DFT results

Si3N4 (amorphous, surface NH2: 4.3 nm⁻², surface NH: 4.3 nm⁻²), etch step (*N)2(*NH)Si(NH2) + HF(g) → (*N)2(*NH)SiF + NH3(g) (HF replacing NH2, with a neighbouring group of the surface as the proton's relay), at the Si that starts bonded to N at 1.71, N at 1.71, N at 1.81 and N at 1.85 Å, whose 1.71 Å bond breaks, 1.16 nm² cell
functional: RPBE//r²SCAN+rVV10
remark: r2SCAN+rVV10 missed its lab check on barriers; its edge-sharing tetrahedra may be unusually reactive; one patch of a glass that a learned potential made; one site of one small amorphous model; other bonds change too; the surface is metastable, as it has a lower form
activation barrier (from an intermediate): 1.42 eV
saddle-point energy relative to the separated-reactant asymptote: 0.68 eV
back-reaction barrier from an intermediate: 1.65 eV

H-passivated Si(100)-2×1 with each dimer atom bonded to one H, reaction Si-H* + MoOF4 → Si-(MoOF4·H)*, 1.18 nm² cell
functional: rev-vdW-DF2//r²SCAN+rVV10
remark: r2SCAN+rVV10 missed its lab check on barriers; an electron probably moves on adsorption
activation barrier from the adsorbed state: 1.05 eV

amorphous SiO2 with 4.1 OH per nm², reaction triazole → C2H2N3* + H* (by N-H scission, opening one of the surface's Si-O bonds; triazole = 1,2,4-triazole), 1.45 nm² cell
functional: optB88-vdW//r²SCAN+rVV10
remark: r2SCAN+rVV10 missed its lab check on barriers; one patch of a glass that a learned potential made; the slab has a lower form
activation barrier from the adsorbed state: 1.53 eV
ΔE‡ relative to the separated reactants: 0.20 eV

Cl-terminated Ge(001)-(2×1), reaction H2(g) + Cl* → H* + HCl(g) (exchange with a surface group; the two bonds swap partners) at a surface Ge atom, 2.56 nm² cell
functional: rev-vdW-DF2//r²SCAN+rVV10
remark: not checked against measurements
activation energy from the adsorbed state: 1.63 eV
ΔETS with reactants at infinite separation as reference: 1.59 eV
reverse barrier from the adsorbed products: 1.09 eV

bare Mo(110), reaction Mo(PhEt)2 → C16H19Mo* + H* (by C-H scission; Mo(PhEt)2 = bis(ethylbenzene)molybdenum), 1.12 nm² cell
functional: optB88-vdW//r²SCAN+rVV10
remark: r2SCAN+rVV10 missed its lab check on barriers; a lower path may exist; crowded by its periodic images; the adsorbed molecule has a nearly broken bond
activation barrier from the adsorbed state: 0.36 eV

Si0.5Ge0.5(100)-(2×1), with one H on each dimer atom, etch step (*Ge)2(*GeH)SiH + H(g) → (*Ge)2SiH2 + *GeH• (H• breaking the Si-Ge dimer bond, from the Si side), at a site where one Si atom starts bonded to H at 1.49, Ge at 2.38, Ge at 2.39, Ge at 2.44 Å, 1.22 nm² cell
functional: r²SCAN+rVV10
remark: this method missed its lab check on barriers; no saddle was found; one random arrangement of the alloy; semilocal DFT tends to lower or remove radicals' barriers
activation energy from the initial state: 0.00 eV

a-Al2O3 (7.2 OH/nm²), reaction Hf(NO3)4 → Hf(NO3)3* + NO3*, 1.11 nm² cell
functional: rev-vdW-DF2//r²SCAN+rVV10
remark: r2SCAN+rVV10 missed its lab check on barriers; a lower path may exist; includes a surface proton's move; one patch of a glass that a learned potential made; other bonds change too; the slab has a lower form
activation barrier from the adsorbed state: 1.71 eV